DFT results

BN/PdSe₂ bilayer by r2SCAN+rVV10 with HSE06 band edges -> barrier height for electrons going from PdSe₂ to BN 2.62 eV
GaSe/WSi₂N₄ bilayer by r2SCAN+rVV10 with HSE06 band edges -> barrier height for electrons going from WSi₂N₄ to GaSe -0.371 eV
MgCl₂/GaSe bilayer by r2SCAN+rVV10 with HSE06 band edges -> barrier height for electrons going from GaSe to MgCl₂ 1.56 eV
GaS/MoTeSe bilayer by r2SCAN+rVV10 with HSE06 band edges -> barrier height for electrons going from MoTeSe to GaS 0.642 eV
LaOCl/HfS₂ bilayer by r2SCAN+rVV10 with HSE06 band edges -> barrier height for electrons going from HfS₂ to LaOCl 2.73 eV
WSi2N4 on CdPSe3 by r2SCAN+rVV10 with HSE06 band edges -> barrier height for electrons going from CdPSe₃ to WSi₂N₄ 0.879 eV
YOBr/SbI₃ bilayer by r2SCAN+rVV10 with HSE06 band edges -> barrier height for electrons going from SbI₃ to YOBr 1.88 eV
MoTeS on Bi2Te2S by r2SCAN+rVV10 with HSE06 band edges -> barrier height for electrons going from Bi₂Te₂S to MoTeS 0.208 eV
GeI2 on GaTe by r2SCAN+rVV10 with HSE06 band edges -> barrier height for electrons going from GaTe to GeI₂ -0.0739 eV
SnO on WTe2 by r2SCAN+rVV10 with HSE06 band edges -> barrier height for electrons going from WTe₂ to SnO 1.42 eV
PtSTe/PtSSe bilayer by r2SCAN+rVV10 with HSE06 band edges -> barrier height for electrons going from PtSSe to PtSTe 0.0313 eV
MgBr₂/Bi₂Se₃ bilayer by r2SCAN+rVV10 with HSE06 band edges -> barrier height for electrons going from Bi₂Se₃ to MgBr₂ 3.26 eV
GaS/WSe₂ bilayer by r2SCAN+rVV10 with HSE06 band edges -> barrier height for electrons going from WSe₂ to GaS -0.00186 eV
MoTeS/Mo₀.₅W₀.₅S₂ bilayer by r2SCAN+rVV10 with HSE06 band edges -> barrier height for electrons going from Mo₀.₅W₀.₅S₂ to MoTeS -0.702 eV
InOBr/WSeTe bilayer by r2SCAN+rVV10 with HSE06 band edges -> barrier height for electrons going from WSeTe to InOBr -1.08 eV
SrFI/HfNI bilayer by r2SCAN+rVV10 with HSE06 band edges -> barrier height for electrons going from HfNI to SrFI 2.05 eV
ScOBr/Sb₂Te₃ bilayer by r2SCAN+rVV10 with HSE06 band edges -> barrier height for electrons going from Sb₂Te₃ to ScOBr 1.15 eV
WSe₂/ZrSe₃ bilayer by r2SCAN+rVV10 with HSE06 band edges -> barrier height for electrons going from ZrSe₃ to WSe₂ 1.03 eV
Mo0.5W0.5Se2 on WTe2 by r2SCAN+rVV10 with HSE06 band edges -> barrier height for electrons going from WTe₂ to Mo₀.₅W₀.₅Se₂ -0.0793 eV
BiOCl/PdS₂ bilayer by r2SCAN+rVV10 with HSE06 band edges -> barrier height for electrons going from PdS₂ to BiOCl -0.707 eV
PtS2 on GeH by r2SCAN+rVV10 with HSE06 band edges -> barrier height for electrons going from GeH to PtS₂ -1.12 eV
MoSeS/Mo₀.₇₅W₀.₂₅S₂ bilayer by r2SCAN+rVV10 with HSE06 band edges -> barrier height for electrons going from Mo₀.₇₅W₀.₂₅S₂ to MoSeS -0.257 eV
Bi₂Te₂Se/MoTe₂ bilayer by r2SCAN+rVV10 with HSE06 band edges (remark: unreliable, as it has next to no gap) -> barrier height for electrons going from MoTe₂ to Bi₂Te₂Se -1.20 eV
BiOCl/PtO₂ bilayer by r2SCAN+rVV10 with HSE06 band edges -> barrier height for electrons going from PtO₂ to BiOCl 0.177 eV